Relaxed structures from a DFT study of interstitial C near the interface of amorphous Al2O3 on amorphous InGaZn4O7

They can include metastable forms and reference structures, such as a clean host or a free molecule. Learned potentials proposed many of the starting structures, and made any amorphous part.

A periodic cell (Al52CGa11In11O155Zn44, charge +3, net moment 1 μB), relaxed in r2SCAN:
274
Lattice="11 0 0 0 11 0 0 0 25.5228" pbc="T T T"
O 0.306 5.957 -0.002
O 5.616 3.965 0.079
Zn 3.619 4.277 0.053
Al 3.745 1.438 0.164
Al 10.57 4.385 0.24
O 8.434 7.654 0.181
Ga 6.786 0.51 0.455
In 7.376 5.727 0.523
Zn 5.194 8.766 0.472
O 2.526 0.266 0.715
O 7.063 9.734 0.666
Zn 10.197 7.297 0.841
O 3.3 8.7 0.784
O 3.048 5.671 1.268
Zn 8.701 2.297 1.4
O 6.009 7.17 1.441
O 10.389 1.414 1.781
O 4.049 2.167 1.757
O 7.812 3.991 1.926
O 10.725 4.312 2.04
O 6.98 1.306 2.118
Zn 1.256 5.704 2.098
In 5.888 3.156 2.219
O 0.623 7.566 2.201
In 7.68 8.361 2.219
Zn 4.444 6.51 2.343
O 8.875 6.618 2.547
Zn 2.225 8.675 2.476
Ga 2.852 0.649 2.625
Zn 10.629 10.82 2.818
Zn 0.267 2.697 3.066
O 9.368 9.38 3.119
O 4.984 4.848 3.185
O 1.517 10.376 3.151
O 2.038 2.119 3.539
Zn 6.216 0.339 3.606
In 8.961 4.761 3.569
O 3.63 7.768 3.596
O 4.273 10.826 3.573
Zn 10.377 7.701 3.722
In 3.362 3.659 3.806
O 6.753 9.346 3.802
O 1.786 5.224 4.106
O 5.248 2.349 4.305
Zn 4.899 9.004 4.377
O 10.326 3.355 4.748
Ga 8.588 10.114 4.723
Zn 2.379 7.017 4.825
O 10.237 0.183 4.878
O 7.408 4.275 4.872
Zn 5.86 5.407 4.871
O 9.707 6.217 5.131
O 0.861 8.224 5.054
Zn 1.069 10.302 5.163
O 7.35 0.401 5.298
Zn 4.178 0.96 5.251
O 4.153 4.41 5.705
In 0.363 4.932 5.7
O 6.494 6.946 5.795
Zn 9.769 1.727 5.949
O 8.982 8.782 5.948
O 2.521 0.396 6.012
In 6.664 2.682 5.984
Ga 8.27 7.046 6.072
O 4.642 9.274 6.301
C 3.338 4.894 6.591
O 3.14 6.226 6.588
O 2.202 4.1 6.845
Zn 6.316 10.584 6.816
O 5.279 1.26 6.897
In 10.794 8.126 6.889
Zn 1.803 1.633 7.178
O 8.367 2.266 7.194
Zn 5.604 7.942 7.319
Zn 3.057 9.885 7.311
O 1.034 9.676 7.426
O 0.496 6.213 7.467
O 10.983 1.686 7.612
O 6.229 3.9 7.848
O 8.808 7.048 7.885
Zn 2.291 6.711 8.305
O 6.671 9.434 8.321
Zn 4.752 4.825 8.439
Zn 4.383 1.291 8.604
Zn 9.79 2.911 8.584
Zn 0.192 10.962 8.646
O 5.566 6.586 8.667
Zn 7.13 2.474 8.796
Ga 1.992 3.889 8.794
Zn 7.332 5.709 8.838
O 2.664 2.194 8.902
Zn 10.179 5.789 9.008
O 3.913 10.42 8.967
O 8.716 4.493 9.297
O 3.129 5.162 9.411
In 8.322 8.654 9.38
O 0.345 4.072 9.466
O 9.621 10.261 9.585
O 2.272 7.86 9.723
O 5.83 1.447 9.92
Zn 5.687 10.218 10.049
O 8.647 2.113 10.094
O 1.222 0.058 10.299
O 10.432 7.213 10.285
O 7.537 7.088 10.483
Zn 5.553 7.247 10.507
In 2.878 9.65 10.69
Ga 8.633 0.422 10.768
Ga 1.092 7.326 11.044
In 2.216 1.713 11.109
Ga 8.424 3.725 11.14
O 7.35 10.171 11.113
O 4.772 8.841 11.245
O 6.594 3.962 11.296
Ga 5.47 2.475 11.415
O 3.759 3.179 11.5
Zn 0.411 4.454 11.469
Zn 3.474 5.106 11.499
Zn 10.836 10.066 11.458
O 3.605 0.322 11.801
O 9.599 4.986 11.834
Zn 8.993 6.986 11.807
O 1.254 8.87 12.021
O 1.691 5.843 12.055
O 4.963 6.164 12.062
O 9.75 0.462 12.203
O 0.73 2.7 12.168
O 9.454 8.722 12.619
Zn 6.51 5.321 12.819
O 8.448 2.689 12.877
Zn 4.751 7.892 13.049
Zn 7.786 9.636 13.009
O 5.707 1.606 13.114
Ga 10.181 2.03 13.16
Al 4.182 0.54 13.429
O 8.03 6.275 13.626
Zn 0.049 8.625 13.696
Zn 9.67 5.298 13.824
O 3.003 7.564 13.884
Ga 7.132 2.439 14.14
Zn 4.325 3.297 14.106
Al 1.983 6.117 14.061
O 6.39 8.372 14.103
O 3.216 1.698 14.218
Zn 1.577 2.701 14.191
O 2.724 4.463 14.191
O 0.191 6.709 14.2
O 6.194 4.084 14.342
O 4.256 9.995 14.35
O 0.228 1.238 14.391
O 10.511 3.725 14.398
O 7.235 10.687 14.582
O 1.26 9.649 14.843
Al 7.594 7.348 15
Al 2.874 8.937 14.972
Al 5.825 9.794 15.268
Al 0.374 0.012 15.567
O 7.823 1.92 15.775
O 9.098 7.822 15.849
Al 8.144 0.21 15.985
O 4.331 5.719 16.007
O 1.759 6.009 15.953
Al 0.123 6.756 16.038
O 9.718 10.431 15.96
Al 10.748 3.797 16.127
Al 2.934 4.484 16.144
Al 5.892 4.808 16.076
O 4.587 3.273 16.154
O 6.807 6.409 16.238
O 1.49 3.27 16.25
O 5.346 0.189 16.556
O 10.081 5.431 16.578
O 3.2 8.397 16.606
O 6.434 8.938 16.712
O 7.392 4.183 16.998
Al 9.742 8.988 16.995
O 0.902 0.559 17.071
Al 4.851 1.817 17.111
O 0.341 8.214 17.072
O 9.843 2.894 17.272
Al 3.545 6.519 17.432
Al 1.616 2.017 17.538
Al 7.961 2.552 17.548
Al 8.543 5.397 17.558
O 7.742 0.076 17.739
Al 6.42 7.487 17.818
O 3.294 1.576 17.938
O 3.045 4.759 17.926
Al 1.925 8.638 17.851
Al 6.095 10.276 17.993
O 6.167 2.376 18.214
O 5.045 6.544 18.457
O 7.798 6.652 18.576
O 2.455 7.199 18.651
O 9.466 9.469 18.686
O 2.279 10.047 18.805
O 1.083 2.966 18.93
O 8.795 1.928 19.143
Al 10.188 3.12 19.122
O 9.17 4.627 19.124
O 5.926 8.841 19.086
Al 3.364 0.366 19.224
O 5.121 0.172 19.333
Al 8.931 0.163 19.256
Al 2.458 4.197 19.46
Al 5.747 3.16 19.718
O 0.732 8.411 20.041
O 3.934 3.193 20.107
O 6.443 4.756 20.097
O 1.122 5.318 20.093
Al 5.154 5.972 20.128
Al 10.016 8.572 20.093
Al 8.184 5.698 20.166
O 10.746 0.231 20.296
Al 2.006 6.977 20.349
Al 1.276 10.108 20.381
O 9.312 7.085 20.515
Al 4.965 8.712 20.587
O 7.774 10.791 20.599
O 3.523 5.676 20.709
O 2.498 0.44 20.763
Al 6.122 0.374 20.878
O 10.522 3.074 20.973
O 3.235 8.425 20.996
O 5.911 2.111 21.137
O 5.728 7.224 21.26
Al 0.538 4.426 21.462
Al 10.745 1.45 21.627
O 9.639 9.251 21.725
O 5.266 10.039 21.698
Al 4.267 2.676 21.822
O 8.336 5.631 22.037
O 2.115 3.796 22.113
O 1.726 6.721 22.206
Al 9.02 7.364 22.246
O 1.227 9.784 22.286
Al 8.427 10.467 22.287
Al 2.43 0.303 22.537
O 9.267 1.127 22.532
Al 3.202 5.423 22.532
Al 2.648 8.323 22.723
O 3.997 1.203 22.76
O 4.645 4.156 22.787
O 1.091 1.501 22.886
O 6.865 0.348 23.019
O 10.745 4.873 22.995
O 7.591 8.075 22.961
Al 5.88 7.381 23.095
O 7.522 3.411 23.289
Al 8.936 4.596 23.27
O 4.034 7.047 23.327
O 10.368 7.547 23.433
Al 10.711 9.361 23.419
Al 5.101 10.65 23.427
Al 7.915 1.712 23.501
O 3.276 10.011 23.674
Al 1.612 3.139 23.754
Al 0.74 6.402 23.786
Al 6.031 4.28 23.866
O 9.018 9.959 23.986
O 2.302 5.16 24.145
O 6.422 5.97 24.103
O 5.778 8.968 24.164
O 1.743 8.035 24.341
Al 7.734 8.894 24.584
O 2.969 2.659 24.769
O 0.527 10.238 24.871
O 0.289 2.969 24.999
O 8.981 4.707 25.048
O 5.15 0.532 25.122
O 8.103 1.536 25.23
Zn 3.086 6.873 25.201
Al 2.223 9.684 25.182
Zn 0.227 1.045 25.456

A periodic cell (Al52CGa11In11O155Zn44, charge +4), relaxed in r2SCAN:
274
Lattice="11 0 0 0 11 0 0 0 25.5228" pbc="T T T"
Zn 3.63 4.285 0.032
O 0.308 5.958 0.008
O 5.636 4.008 0.073
Al 3.741 1.47 0.206
Al 10.558 4.388 0.229
O 8.421 7.656 0.19
Ga 6.79 0.523 0.446
In 7.35 5.732 0.485
Zn 5.191 8.776 0.468
O 7.059 9.747 0.673
O 2.558 0.264 0.759
Zn 10.181 7.286 0.848
O 3.299 8.693 0.782
O 3.047 5.654 1.286
Zn 8.696 2.308 1.395
O 5.997 7.167 1.437
O 10.374 1.41 1.775
O 4.029 2.289 1.77
O 7.82 4.012 1.904
O 10.718 4.306 2.036
O 6.969 1.319 2.118
Zn 1.245 5.685 2.06
In 5.915 3.185 2.224
O 0.612 7.537 2.23
In 7.66 8.358 2.216
Zn 4.444 6.504 2.344
Zn 2.21 8.65 2.438
Ga 2.787 0.58 2.647
O 8.882 6.637 2.577
Zn 10.598 10.815 2.8
Zn 0.246 2.685 3.057
O 9.338 9.387 3.111
O 4.965 4.856 3.235
O 1.468 10.317 3.161
O 2.003 2.069 3.546
Zn 6.188 0.321 3.576
In 8.944 4.76 3.558
O 3.611 7.755 3.593
O 4.246 10.808 3.555
In 3.368 3.584 3.676
Zn 10.333 7.705 3.728
O 6.721 9.332 3.803
O 1.79 5.179 4.142
O 5.204 2.333 4.295
Zn 4.874 8.988 4.382
O 10.325 3.347 4.749
Zn 2.288 7.023 4.724
Ga 8.566 10.118 4.714
O 7.381 4.178 4.809
O 10.218 0.178 4.872
Zn 5.884 5.367 4.896
O 0.803 8.187 5.087
Zn 4.147 0.941 5.236
O 9.651 6.186 5.151
Zn 1.025 10.27 5.171
O 7.315 0.392 5.285
In 0.299 4.937 5.687
O 4.134 4.333 5.768
O 6.491 6.891 5.842
O 8.969 8.783 5.927
O 2.503 0.342 5.993
Zn 9.777 1.715 5.951
In 6.661 2.602 5.964
Ga 8.259 7.063 6.094
O 4.619 9.207 6.31
C 3.194 4.875 6.387
O 3.168 6.147 6.584
O 2.195 4.098 6.818
Zn 6.286 10.534 6.805
O 5.253 1.197 6.871
In 10.759 8.125 6.942
Zn 1.807 1.56 7.186
O 8.376 2.248 7.186
Zn 5.595 7.905 7.347
Zn 3.049 9.856 7.316
O 0.511 6.188 7.437
O 1.014 9.669 7.438
O 10.992 1.693 7.61
O 6.165 3.78 7.813
O 8.859 7.104 7.9
Zn 2.278 6.668 8.309
O 6.658 9.408 8.324
Zn 4.404 1.278 8.596
Zn 9.794 2.912 8.575
Zn 4.881 4.749 8.648
O 5.614 6.551 8.704
Zn 0.195 10.971 8.661
Zn 7.15 2.445 8.786
Ga 2.016 3.85 8.823
O 2.672 2.164 8.868
Zn 7.409 5.799 8.911
Zn 10.213 5.782 9.022
O 3.91 10.407 8.96
O 8.725 4.504 9.27
O 3.174 5.139 9.342
In 8.316 8.704 9.416
O 0.365 4.077 9.46
O 9.627 10.291 9.591
O 2.298 7.841 9.707
O 5.846 1.423 9.921
O 8.66 2.128 10.093
Zn 5.684 10.231 10.066
O 1.23 0.061 10.308
O 10.458 7.213 10.28
O 7.557 7.119 10.509
Zn 5.563 7.261 10.531
In 2.886 9.645 10.684
Ga 8.641 0.443 10.784
Ga 1.115 7.328 11.041
In 2.224 1.7 11.14
Ga 8.423 3.728 11.141
O 7.367 10.172 11.107
O 6.587 3.972 11.265
O 4.78 8.846 11.255
Ga 5.477 2.466 11.407
O 3.765 3.182 11.414
Zn 0.414 4.456 11.478
Zn 10.847 10.079 11.478
Zn 3.48 5.091 11.566
O 3.64 0.318 11.781
O 9.6 4.991 11.822
Zn 9.024 6.996 11.822
O 1.704 5.839 12.04
O 1.273 8.874 12.011
O 4.972 6.164 12.07
O 9.754 0.475 12.216
O 0.732 2.704 12.165
O 9.475 8.739 12.61
Zn 6.521 5.32 12.826
O 8.445 2.7 12.869
Zn 7.803 9.643 13.019
O 5.718 1.613 13.104
Zn 4.762 7.897 13.067
Ga 10.182 2.045 13.173
Al 4.201 0.536 13.417
O 8.04 6.283 13.621
Zn 0.065 8.63 13.699
Zn 9.672 5.298 13.828
O 3.007 7.569 13.882
Ga 7.139 2.441 14.144
Zn 4.338 3.295 14.137
Al 1.988 6.123 14.072
O 6.408 8.384 14.1
O 3.218 1.71 14.16
Zn 1.58 2.708 14.2
O 2.735 4.469 14.173
O 0.194 6.712 14.184
O 6.2 4.087 14.344
O 4.267 9.999 14.349
O 0.238 1.24 14.389
O 10.51 3.723 14.396
O 7.241 10.705 14.578
O 1.27 9.656 14.838
Al 7.605 7.354 15.003
Al 2.883 8.941 14.976
Al 5.837 9.806 15.271
Al 0.378 0.015 15.568
O 7.835 1.931 15.774
O 9.121 7.82 15.841
O 1.749 6.006 15.943
Al 8.152 0.219 15.987
O 4.33 5.722 16.006
Al 0.112 6.766 16.03
O 9.721 10.432 15.955
Al 10.751 3.8 16.129
Al 2.933 4.494 16.149
Al 5.899 4.818 16.083
O 1.496 3.272 16.245
O 4.588 3.272 16.157
O 6.804 6.42 16.231
O 5.353 0.196 16.555
O 10.08 5.432 16.569
O 3.207 8.397 16.606
O 6.463 8.951 16.709
O 7.396 4.191 17
Al 9.748 8.992 16.998
O 0.905 0.564 17.07
Al 4.857 1.822 17.124
O 0.348 8.22 17.069
O 9.847 2.9 17.276
Al 3.558 6.527 17.439
Al 1.618 2.021 17.541
Al 7.965 2.556 17.555
Al 8.553 5.396 17.564
O 7.749 0.098 17.741
Al 6.429 7.497 17.818
O 3.296 1.582 17.94
O 3.047 4.768 17.926
Al 1.93 8.642 17.853
Al 6.105 10.287 17.993
O 6.171 2.388 18.22
O 5.057 6.547 18.455
O 7.808 6.661 18.57
O 2.463 7.205 18.654
O 9.466 9.477 18.686
O 2.284 10.053 18.804
O 1.085 2.974 18.93
Al 10.192 3.128 19.128
O 9.179 4.637 19.13
O 5.924 8.851 19.079
Al 3.367 0.372 19.224
O 8.8 1.939 19.153
O 5.126 0.182 19.33
Al 8.938 0.173 19.262
Al 2.46 4.204 19.458
Al 5.753 3.174 19.725
O 0.735 8.417 20.04
O 3.937 3.205 20.109
O 6.449 4.77 20.104
O 1.13 5.323 20.098
Al 5.159 5.986 20.131
Al 10.019 8.586 20.096
Al 8.188 5.712 20.166
O 10.749 0.234 20.295
Al 2.009 6.985 20.351
Al 1.284 10.111 20.381
O 9.31 7.102 20.517
Al 4.964 8.73 20.583
O 7.777 10.798 20.606
O 3.528 5.689 20.715
O 2.501 0.447 20.764
Al 6.124 0.384 20.873
O 10.528 3.082 20.98
O 3.235 8.44 20.996
O 5.913 2.12 21.141
O 5.731 7.245 21.255
Al 0.543 4.435 21.468
Al 10.743 1.453 21.623
O 9.649 9.261 21.734
O 5.266 10.055 21.701
Al 4.267 2.684 21.821
O 8.339 5.647 22.038
O 2.115 3.805 22.131
O 1.727 6.731 22.21
Al 9.021 7.379 22.248
O 1.235 9.788 22.292
Al 8.425 10.467 22.296
Al 2.434 0.308 22.537
O 9.269 1.13 22.536
Al 3.204 5.436 22.535
Al 2.647 8.334 22.723
O 3.997 1.215 22.761
O 4.642 4.163 22.789
O 1.088 1.498 22.887
O 6.867 0.356 23.038
O 10.751 4.886 23
O 7.593 8.106 22.957
Al 5.878 7.41 23.084
O 7.528 3.422 23.283
Al 8.943 4.607 23.261
O 4.036 7.071 23.326
O 10.364 7.553 23.445
Al 10.718 9.365 23.422
Al 5.098 10.677 23.431
Al 7.918 1.724 23.496
O 3.279 10.029 23.686
Al 1.603 3.116 23.75
Al 6.038 4.298 23.844
Al 0.741 6.413 23.788
O 9.028 9.968 24.001
O 6.421 5.99 24.075
O 2.32 5.19 24.158
O 5.78 8.989 24.169
O 1.738 8.049 24.346
Al 7.734 8.909 24.588
O 2.952 2.657 24.781
O 0.534 10.255 24.881
O 0.267 2.969 24.986
O 8.976 4.726 25.039
O 5.144 0.57 25.142
O 8.115 1.545 25.228
Zn 3.087 6.875 25.197
Al 2.228 9.694 25.182
Zn 0.153 1.051 25.414

A periodic cell (Al52CGa11In11O155Zn44, charge +4), relaxed in r2SCAN:
274
Lattice="11 0 0 0 11 0 0 0 25.5228" pbc="T T T"
O 2.128 0.238 0.098
Zn 0.475 1.25 0.119
Al 3.553 1.282 0.07
O 5.509 3.824 0.149
Zn 3.552 4.215 0.065
Zn 10.371 7.862 0.087
O 8.437 7.701 0.194
Al 10.522 4.488 0.263
Zn 5.168 8.794 0.44
Ga 6.614 0.538 0.472
In 7.409 5.77 0.575
O 6.984 9.761 0.627
O 3.275 8.774 0.662
O 3.084 5.701 1.189
Zn 8.58 2.332 1.399
O 5.997 7.193 1.438
O 3.925 1.867 1.718
O 10.369 1.556 1.787
Zn 1.226 5.856 1.776
O 7.71 4.031 2.008
O 6.809 1.38 2.126
O 10.753 4.439 2.065
In 7.707 8.427 2.15
In 5.678 3.194 2.281
Zn 4.404 6.554 2.333
Zn 2.407 8.965 2.365
O 0.925 7.601 2.465
Zn 10.681 10.909 2.726
O 8.684 6.673 2.797
O 9.438 9.451 2.979
O 1.655 10.632 3.015
Ga 3.033 0.925 3.058
Zn 0.295 2.792 3.091
O 4.873 4.943 3.32
In 9 4.771 3.604
Zn 10.306 7.704 3.573
O 3.706 7.891 3.557
Zn 6.268 0.357 3.666
O 2.043 2.333 3.768
O 6.85 9.414 3.777
O 4.373 10.897 3.823
Zn 2.005 7.256 4.24
In 3.323 3.811 4.433
O 1.908 5.35 4.426
O 5.056 2.603 4.48
Zn 6.168 5.695 4.522
Zn 5.102 8.868 4.476
Ga 8.667 10.142 4.606
O 10.305 0.248 4.77
O 10.27 3.37 4.759
O 7.475 4.415 5.013
O 0.753 8.466 5.03
Zn 1.089 10.394 5.013
O 7.563 0.563 5.156
O 9.815 6.277 5.211
Zn 4.359 0.324 5.725
O 6.519 7.174 5.667
In 0.383 4.864 5.801
Zn 9.665 1.71 5.913
O 8.991 8.886 5.925
In 6.548 2.874 6.043
Ga 8.3 7.14 6.021
O 2.424 0.228 6.143
O 4.396 5.268 6.169
O 4.554 9.333 6.293
C 3.75 6.204 6.416
O 1.942 3.662 6.665
O 3.093 7.12 6.667
In 10.78 8.103 6.83
Zn 1.672 1.734 6.95
O 5.431 1.272 6.986
Zn 7.167 0.19 7.104
O 8.168 2.015 7.246
Zn 5.785 8.348 7.383
O 0.557 6.202 7.495
Zn 2.965 9.744 7.457
O 10.871 1.491 7.594
O 6.25 4.015 7.915
O 8.845 7.117 7.853
O 1.133 9.216 7.907
O 6.909 9.7 8.285
Ga 2.036 3.831 8.548
Zn 4.364 1.235 8.608
O 5.659 6.783 8.569
Zn 1.929 6.865 8.635
Zn 9.912 2.793 8.681
Zn 4.876 4.963 8.675
Zn 0.307 10.854 8.663
Zn 7.438 5.801 8.779
O 2.671 2.135 8.881
Zn 7.141 2.601 8.9
O 3.99 10.338 9.003
O 3.099 5.187 9.148
Zn 10.238 5.728 9.057
O 8.76 4.451 9.219
O 0.437 4.003 9.426
In 8.399 8.707 9.417
O 9.701 10.28 9.651
O 5.841 1.474 9.926
O 8.697 2.116 10.129
O 2.602 7.664 10.123
Zn 5.735 10.333 10.123
O 1.294 0.026 10.335
O 10.609 7.161 10.294
O 7.609 7.096 10.44
Zn 5.598 7.349 10.465
Ga 8.694 0.429 10.816
In 2.947 9.652 10.77
In 2.25 1.754 11.03
O 7.41 10.173 11.122
Ga 8.456 3.724 11.162
O 6.621 3.964 11.247
Ga 1.165 7.325 11.262
O 4.892 8.919 11.317
Ga 5.463 2.49 11.421
Zn 0.464 4.405 11.424
Zn 3.473 5.16 11.444
O 3.776 3.247 11.451
Zn 10.905 10.111 11.515
O 3.67 0.39 11.771
O 9.651 4.984 11.79
Zn 9.047 6.968 11.788
O 5.001 6.181 11.96
O 1.714 5.763 12.138
O 1.277 8.916 12.135
O 0.763 2.669 12.165
O 9.774 0.459 12.27
O 9.464 8.69 12.613
Zn 6.509 5.321 12.786
O 8.469 2.706 12.876
Zn 4.766 7.864 13.041
Zn 7.789 9.592 13.011
O 5.731 1.619 13.104
Ga 10.211 2.047 13.19
Al 4.216 0.533 13.419
O 8.047 6.244 13.594
Zn 9.704 5.297 13.807
Zn 10.998 8.621 13.771
O 3.022 7.525 13.881
Ga 7.147 2.451 14.132
Zn 4.343 3.278 14.111
Al 2.014 6.07 14.103
O 6.396 8.322 14.096
O 3.256 1.669 14.24
Zn 1.619 2.666 14.187
O 2.742 4.42 14.236
O 0.218 6.687 14.222
O 6.194 4.089 14.32
O 4.258 9.966 14.309
O 0.254 1.242 14.421
O 10.52 3.714 14.382
O 7.222 10.643 14.565
Al 2.875 8.921 14.948
O 1.257 9.632 14.875
Al 7.601 7.304 14.981
Al 5.815 9.751 15.249
Al 0.37 0.003 15.583
O 7.817 1.889 15.752
O 9.094 7.806 15.82
O 9.712 10.404 15.931
Al 8.135 0.178 15.958
O 4.341 5.69 16.014
O 1.791 5.991 15.989
Al 10.744 3.757 16.116
Al 5.893 4.775 16.071
Al 0.144 6.713 16.06
O 4.596 3.242 16.156
Al 2.959 4.424 16.167
O 6.845 6.359 16.237
O 1.486 3.243 16.259
O 5.333 0.147 16.526
O 10.073 5.397 16.563
O 3.206 8.396 16.587
O 6.398 8.889 16.694
O 7.373 4.131 16.985
Al 9.731 8.963 16.973
O 0.856 0.531 17.106
Al 4.829 1.765 17.097
O 0.327 8.187 17.072
O 9.837 2.843 17.247
Al 3.515 6.49 17.415
Al 1.589 1.99 17.543
Al 7.944 2.509 17.535
Al 8.515 5.364 17.525
O 7.731 0.025 17.707
Al 6.415 7.455 17.81
Al 1.922 8.635 17.808
O 3.267 1.528 17.917
O 3.061 4.717 17.942
Al 6.078 10.233 17.96
O 6.148 2.31 18.205
O 5.016 6.549 18.449
O 7.776 6.601 18.579
O 2.407 7.182 18.616
O 9.444 9.413 18.671
O 2.205 10.017 18.818
O 1.067 2.925 18.942
O 8.763 1.89 19.113
Al 10.166 3.066 19.098
O 9.146 4.567 19.082
O 5.968 8.812 19.081
Al 8.918 0.128 19.234
Al 3.305 0.331 19.221
O 5.062 0.113 19.291
Al 2.46 4.156 19.476
Al 5.715 3.087 19.708
O 3.908 3.093 20.112
O 6.417 4.682 20.062
O 1.09 5.285 20.051
Al 8.158 5.607 20.138
Al 5.145 5.91 20.089
O 0.692 8.387 20.12
Al 9.967 8.478 20.061
O 10.655 0.226 20.276
Al 1.957 6.941 20.302
Al 1.167 10.118 20.377
O 9.334 6.96 20.5
Al 4.984 8.639 20.551
O 7.73 10.777 20.557
O 3.52 5.571 20.657
Al 6.071 0.315 20.805
O 2.43 0.405 20.768
O 10.467 3.038 20.958
O 3.25 8.334 20.956
O 5.883 2.035 21.134
O 5.74 7.148 21.236
Al 0.49 4.39 21.413
Al 10.692 1.427 21.644
O 5.26 9.979 21.65
O 9.506 9.163 21.67
Al 4.254 2.582 21.825
O 8.284 5.538 22.017
O 2.078 3.757 22.056
O 1.75 6.63 22.137
Al 8.982 7.263 22.209
Al 8.356 10.462 22.229
O 0.997 9.942 22.332
Al 2.334 0.279 22.544
O 9.202 1.098 22.528
Al 3.185 5.293 22.468
Al 2.793 8.142 22.675
O 3.931 1.127 22.783
O 4.62 4.053 22.813
O 1.023 1.533 22.927
O 6.803 0.291 23.039
O 10.716 4.831 22.973
O 7.586 7.907 23.018
Al 5.905 7.241 23.081
O 7.479 3.348 23.344
Al 8.89 4.532 23.274
O 4.081 6.882 23.269
Al 10.575 9.318 23.309
O 10.363 7.479 23.374
Al 5.035 10.564 23.371
Al 7.86 1.642 23.534
O 3.217 9.837 23.5
Al 1.569 3.19 23.741
Al 0.779 6.325 23.707
Al 5.977 4.175 23.95
O 8.923 9.921 23.908
O 2.237 5.082 24.1
O 5.737 8.873 24.108
O 6.375 5.863 24.19
O 1.845 7.843 24.23
Al 7.639 8.883 24.546
O 2.91 2.651 24.776
O 0.281 3.094 25.036
Al 2.071 9.517 25
O 4.997 0.375 25.113
O 8.942 4.715 25.058
Zn 3.227 6.81 25.119
O 0.241 9.553 25.058
O 7.987 1.503 25.273
O 0.246 6.085 25.503
